Calculated properties

RhCo2Ni2 in Immm, No. 71 was studied in LDA (remark: doubtful: it includes the strain energy of another functional's geometry), where its energy of mixing from RhCo4 and RhNi4 in the Immm structure equals -4.870 meV/atom.
Within HSE06, the (110) facet of MgAgAs-type ScAuSn (film thickness 6.9 Å) is found to have a calculated band gap of 0.00 eV.
Within PBE, the (100) surface of ZrO2 in Pca21 (5.3 Å film) (remark: doubtful: the cells may differ in a second way, such as a distortion that only some of them made, so their differences needn't come from the stated change) is found to have an ionization potential of 7.26 eV.
The (010) facet of Ga2AlAs2Sb in Cm, No. 8 (film thickness 6.3 Å) was studied in PBE, where its ionization potential equals 4.97 eV.
The (11-20) facet of MgZnO2 in R3m, No. 160 (film thickness 6.5 Å) was studied in LDA, where its ionization potential equals 6.02 eV.
NaLiTa2O6 in R3, No. 146 was studied in PBEsol, where its hole mass (harmonic mean over directions) equals 2.422 m_e, its shear modulus (Hill average) equals 81.85 GPa, its Young's modulus (Hill average) equals 200.4 GPa, its elastic constant C11 equals 228.5 GPa, its elastic constant C12 equals 45.74 GPa and its elastic constant C13 equals 76.12 GPa.
YBaCuFeO5 in P4mm, No. 99 was studied in LDA, where its largest spin moment on one atom equals 3.128 μB.
Within PBEsol, a Bi-on-Pb substitution (BiPb) in Pb2SeTe in R-3m, No. 166 (site fraction 1/14) is found to have a lattice constant a of 4.426 Å, a lattice constant c of 21.78 Å, a mean distance from the doped site to its 6 nearest neighbours of 3.072 Å and a change in volume per atom of -0.104 %.
A neutral Cl vacancy in CsRbPdCl6 in F-43m (36-atom cell) was studied in r2SCAN, where its largest spin moment on one atom equals 0.504 μB.
Within r2SCAN, the (010) facet of NbW2Mo in Cmm2, No. 35 (film thickness 4.5 Å) is found to have a density of states within about 0.2 eV of the Fermi level of 0.853 states/eV per atom.
Within r2SCAN, neutral Xe at an interstitial site (Xe_i) in NaYbS2 in R-3m, No. 166 (28-atom supercell, elemental reference states) is found to have a defect formation energy of 5.97 eV.
A neutral Al monovacancy (VAl) in RhCuAl2 in P4/mmm, No. 123 (32-atom supercell, elemental reference states) was studied in PBE, where its defect formation energy equals 1.71 eV.
Neutral interstitial F (F_i) in K2GeF6 in P-3, No. 147 (simulation box of 27 atoms) was studied in LDA, where its net spin moment of the cell equals 1 μB and its largest spin moment on one atom equals 0.589 μB.
Within AM05, K4Ta3NbS12 in R3m, No. 160 is found to have a calculated band gap of 0.15 eV.
Cd substituting for In in HgIn2 in I4/mmm (25% Cd) was studied in PBEsol, where its mean distance from the doped site to its 12 nearest neighbours equals 3.235 Å and its change in volume per atom equals -3.208 %.
A neutral S antisite on the Se site (SSe) (next to 3 W) in NbWS2Se2 in P3m1, No. 156 (24-atom supercell, elemental reference states) was studied in PET-OMat-S (machine-learned potential) (remark: doubtful: it includes the strain energy of another functional's geometry), where its defect formation energy equals -0.42 eV.